DFT results

According to r2SCAN meta-GGA, ZrCr5P3 (zirconium chromium phosphide) (space group P2_1/m, monoclinic) has a maximum spin moment within an atomic sphere of 2.53 μB.
At the r2SCAN+rVV10 level, TcH3C2O2Cl2 (space group P-1) shows a maximum spin moment within an atomic sphere of 0.79 μB.
According to r2SCAN meta-GGA, FeCo2ZnC (iron cobalt zinc carbide) (space group C2/m, monoclinic) has a maximum spin moment within an atomic sphere of 2.20 μB.
According to r2SCAN meta-GGA, Ag2FeSiS4 (space group Pc, monoclinic) has a maximum spin moment within an atomic sphere of 3.26 μB and a ΔE (lowest non-altermagnetic order minus lowest altermagnetic order) of -1.7 meV per magnetic atom.
According to r2SCAN meta-GGA, BaCrS3 (barium chromium sulfide) (space group Pnma, orthorhombic) has a maximum spin moment within an atomic sphere of 2.20 μB, a mean spin-splitting energy over the uppermost 1 eV of the occupied bands of 0.024 eV, a mean spin-splitting energy over the first 1 eV of the unoccupied bands of 0.013 eV, a maximal spin polarization P of the charge current of 9 % and a ΔE (lowest non-altermagnetic order minus lowest altermagnetic order) of 18 meV per magnetic atom.
According to r2SCAN+U+rVV10, Cs2LiNiI6 (cesium lithium nickel iodide) (space group P-3m1, trigonal) has a maximum spin moment within an atomic sphere of 1.44 μB.
At the r2SCAN+U level, SrV2O4 (strontium vanadium oxide) (space group Pmmn, orthorhombic) shows a maximum spin moment within an atomic sphere of 1.49 μB, a mean spin-splitting energy over the uppermost 1 eV of the occupied bands of 0.002 eV, a mean spin-splitting energy over the first 1 eV of the unoccupied bands of 0.002 eV and a ΔE (lowest non-altermagnetic order minus lowest altermagnetic order) of 0.2 meV per magnetic atom.
According to r2SCAN+U, K4AgNp3O12 (space group Im-3m) has a maximum spin moment within an atomic sphere of 1.05 μB.
At the r2SCAN+rVV10 level, LiNpI6 (space group P-31m) shows a maximum spin moment within an atomic sphere of 2.83 μB.
At the r2SCAN meta-GGA level, the Cr-Rh-Ga compound CrRh4Ga3 (space group R-3m, rhombohedral) shows a maximum spin moment within an atomic sphere of 3.10 μB.
According to r2SCAN+U, CaLaFeVO6 (space group P1) has a maximum spin moment within an atomic sphere of 3.93 μB.
According to r2SCAN meta-GGA, the Np-Pd-Al compound NpPd5Al2 (space group I4/mmm, tetragonal) has a maximum spin moment within an atomic sphere of 3.63 μB.
According to r2SCAN+U, BaMoO3 (barium molybdenum oxide) (space group Cm, monoclinic) has a maximum spin moment within an atomic sphere of 0.99 μB.
According to r2SCAN+U, Sr2PuO4 (space group Pbam) has a maximum spin moment within an atomic sphere of 3.53 μB and a ΔE (lowest non-altermagnetic order minus lowest altermagnetic order) of -4.7 meV per magnetic atom.
According to r2SCAN meta-GGA, the V-Ni-Rh compound V6NiRh5 (space group Immm, orthorhombic) has a maximum spin moment within an atomic sphere of 0.90 μB.
At the r2SCAN meta-GGA level, Mn4CoAuN2 (manganese cobalt gold nitride) (space group P-6m2, hexagonal) shows a maximum spin moment within an atomic sphere of 3.26 μB.
According to r2SCAN meta-GGA, Ti2NiPd9 (space group P4/mmm) has a maximum spin moment within an atomic sphere of 1.28 μB.
According to r2SCAN meta-GGA, Y2Co4GaGe3 (yttrium cobalt gallium germanide) (space group P-4m2, tetragonal) has a maximum spin moment within an atomic sphere of 1.34 μB.
At the r2SCAN+U level, CaCoF4 (calcium cobalt fluoride) (space group Cmmm, orthorhombic) shows a maximum spin moment within an atomic sphere of 2.64 μB.
At the r2SCAN+U level, cubic RbNiF3 shows a maximum spin moment within an atomic sphere of 1.75 μB.
At the r2SCAN meta-GGA level, Zr2MnPt3Si4 (space group P-4m2) shows a maximum spin moment within an atomic sphere of 3.02 μB.
According to r2SCAN+U, NiC2O4 (space group P21/c) has a maximum spin moment within an atomic sphere of 1.70 μB and a ΔE (lowest non-altermagnetic order minus lowest altermagnetic order) of -10 meV per magnetic atom.
At the r2SCAN+U level, In2CrSbO8 (space group Cmmm) shows a maximum spin moment within an atomic sphere of 1.08 μB.
At the r2SCAN+rVV10 level, Cs2MnSnTe4 (space group Fddd) shows a maximum spin moment within an atomic sphere of 4.37 μB.